First-principles data

BaGaSbF (space group P4/nmm, no. 129) was studied in r2SCAN+rVV10, where its mean Bader charge (Ba) equals 1.55 e, its mean Bader charge (Ga) equals 0.07 e, its mean Bader charge (Sb) equals -0.74 e and its mean Bader charge (F) equals -0.88 e.

Within DFT (r2SCAN), PtAsSe (space group P2_13, no. 198) is found to have a mean Bader charge (Pt) of -0.17 e, a mean Bader charge (As) of 0.39 e and a mean Bader charge (Se) of -0.22 e.

Pd13Au3 (space group Amm2, no. 38) was studied in DFT (r2SCAN), where its mean Bader charge (Pd) equals 0.03 e and its mean Bader charge (Au) equals -0.13 e.

AuCOCl (space group Cmcm, no. 63) was studied in r2SCAN+rVV10, where its mean Bader charge (Au) equals 0.39 e, its mean Bader charge (C) equals 1.22 e, its mean Bader charge (O) equals -1.13 e and its mean Bader charge (Cl) equals -0.48 e.

Within DFT (r2SCAN), Cu3P (space group P6_3cm, no. 185) is found to have a mean Bader charge (Cu) of 0.25 e and a mean Bader charge (P) of -0.74 e.

K2Li14Pb3O14 (space group Immm, no. 71) was studied in DFT (r2SCAN), where its mean Bader charge (K) equals 0.85 e, its mean Bader charge (Li) equals 0.88 e, its mean Bader charge (Pb) equals 2.03 e and its mean Bader charge (O) equals -1.44 e.

Within DFT (r2SCAN), Ti6ZnTe2 (space group P-62m, no. 189) is found to have a mean Bader charge (Ti) of 0.92 e, a mean Bader charge (Zn) of -1.94 e and a mean Bader charge (Te) of -1.79 e.

TiNiAs2 (space group Pnma) was studied in DFT (r2SCAN), where its mean Bader charge (Ti) equals 1.42 e, its mean Bader charge (Ni) equals 0.01 e and its mean Bader charge (As) equals -0.71 e.

KNaCaMg5Si8O22F2 (space group C2) was studied in DFT (r2SCAN), where its mean Bader charge (F) equals -0.91 e.

Within DFT (r2SCAN), VWMn4 (space group F-43m, no. 216) is found to have a mean Bader charge (V) of 0.98 e, a mean Bader charge (W) of -0.16 e and a mean Bader charge (Mn) of -0.21 e.

YRu2IrC (space group P4/mmm) was studied in DFT (r2SCAN), where its mean Bader charge (Y) equals 1.70 e, its mean Bader charge (Ru) equals -0.12 e, its mean Bader charge (Ir) equals -0.48 e and its mean Bader charge (C) equals -0.99 e.

Within DFT (r2SCAN), Fe2P-type Pt2Ge is found to have a mean Bader charge (Pt) of -0.38 e and a mean Bader charge (Ge) of 0.76 e.